Calculated properties

According to HSE06 without dispersion (on r²SCAN+rVV10's structures), 3R-NbS2 [R3m] (scheme: MBD-FI, parts: layers) has an exfoliation energy in HSE06 without a dispersion term of -2.1 meV/Å².